DFT results

When La3Zn2Ga (#123) ((100) biaxial strain, ε = -1.5%) is calculated with HSE06 (remark: without LO-TO splitting), the highest-frequency Γ mode without LO–TO splitting is 121 cm⁻¹.